Computed values

Pt4Au (space group I4/m, no. 87) was studied in optPBE-vdW (remark: doubtful: it includes the strain energy of another functional's geometry), where its formation energy equals 0.06 eV/atom.
Within r2SCAN, Sr2AgGa (space group Amm2) is found to have a formation energy of -0.34 eV/atom.
Ti2InN (space group P63/mmc, no. 194) was studied in optPBE-vdW (remark: doubtful: it includes the strain energy of another functional's geometry), where its formation energy equals -1.12 eV/atom.
YSc4Al3N8 (space group R3m, no. 160) was studied in SevenNet-l3i5+D3(BJ) (machine-learned potential), where its formation energy equals -1.70 eV/atom.
WRh4Pt4 (space group I4/mmm, no. 139) was studied in PBEsol, where its formation energy equals -0.21 eV/atom.
An atomically thin sheet of Zr2TiSnTe8 (space group P2/m, no. 10) (1L nanosheet) was studied in rVV10, where its formation energy equals -0.45 eV/atom.
CaMgAgAu4 (space group I-4m2) was studied in LDA (remark: doubtful: it includes the strain energy of another functional's geometry), where its formation energy equals -0.50 eV/atom.
Within r²SCAN-L, Ag3Cu (space group P4/nmm) (remark: doubtful: it includes the strain energy of another functional's geometry) is found to have a formation energy of 0.04 eV/atom.
La4Ag3Au (space group Pm, no. 6) was studied in SevenNet-l3i5 (machine-learned potential), where its formation energy equals -0.41 eV/atom.
Lu12AsPS8 (space group Amm2, no. 38) was studied in r2SCAN, where its formation energy equals -1.82 eV/atom.
TiNb2Ge2 (space group P4/mbm) was studied in PET-MAD-S 1.6 (machine-learned potential), where its formation energy equals -0.59 eV/atom.
Cs6Sn2Bi5Sb (space group P1, no. 1) was studied in PBEsol (remark: doubtful: it relaxed to a cell whose proportions differ from the given one's by over 8%), where its formation energy equals -0.35 eV/atom.
Ti4CoGe3 (space group I4/mcm) was studied in LDA (remark: doubtful: it includes the strain energy of another functional's geometry), where its formation energy equals -0.63 eV/atom.
MnSn (space group P6/mmm, no. 191) was studied in HSE06 (remark: doubtful: it includes the strain energy of another functional's geometry), where its formation energy equals 0.15 eV/atom.
Within PBEsol, La4SbSe2S (space group Fmmm, no. 69) is found to have a formation energy of -1.85 eV/atom.
V5Sn (space group Cmmm, no. 65) was studied in PET-OMAD-S (machine-learned potential), where its formation energy equals -0.05 eV/atom.
In the lab, ZrO2 (phase not stated) shows a formation enthalpy of -1097 kJ/mol (298 K). Within r²SCAN+D3(BJ)-ATM, ZrO2 (zirconium(IV) oxide) (space group Pca21, no. 29) is found to have a formation energy of -3.76 eV/atom.
A15 Nb3Te was studied in rSCAN (remark: doubtful: it includes the strain energy of another functional's geometry), where its formation energy equals -0.25 eV/atom.
Within SOGGA, Ni12Sn3Sb (space group P4/mmm, no. 123) (remark: doubtful: it includes the strain energy of another functional's geometry) is found to have a formation energy of -0.27 eV/atom.
Within PET-MAD-S 1.6 (machine-learned potential), Ga3Al3P2As4 (space group Pmm2) is found to have a formation energy of -0.56 eV/atom.
Within PBEsol+D3(BJ), Zn5SSe3Te (space group R3m, no. 160) (remark: doubtful: it includes the strain energy of another functional's geometry) is found to have a formation energy of -0.45 eV/atom.
Ti3V (space group Cmcm, no. 63) was studied in SCAN+rVV10 (remark: doubtful: it includes the strain energy of another functional's geometry), where its formation energy equals 0.06 eV/atom.
Within r2SCAN, YSc2In2N5 (space group R3m, no. 160) is found to have a formation energy of -1.24 eV/atom.
BaSrNi2Zn2Ge4 (space group C222, no. 21) was studied in HSE06, where its formation energy equals -0.39 eV/atom.
CaGa2P2O7 (space group R32, no. 155) was studied in r2SCAN, where its formation energy equals -2.21 eV/atom.
An atomically thin sheet of ScBi4SbTe9 (space group Cm, no. 8) (1L nanosheet) was studied in rVV10, where its formation energy equals -0.27 eV/atom.
Li5Cu (space group Amm2, no. 38) was studied in r²SCAN+SOC (remark: doubtful: it includes the strain energy of another functional's geometry), where its formation energy equals 0.05 eV/atom.
La8P3NS3 (space group R-3m) was studied in r2SCAN, where its formation energy equals -1.91 eV/atom.
Within HSE06, VCr3Rh20 (space group Fmm2, no. 42) is found to have a formation energy of 0.04 eV/atom.
Within vdW-DF2, ZrP2O6F2 (space group P-3m1, no. 164) (remark: doubtful: it relaxed to a cell whose proportions differ from the given one's by over 8%) is found to have a formation energy of -2.73 eV/atom.
Within PBEsol, MgLaY (space group I4mm, no. 107) is found to have a formation energy of -0.03 eV/atom.
La2Y2PtCu3 (space group Pmm2) was studied in r²SCAN+rVV10, where its formation energy equals -0.46 eV/atom.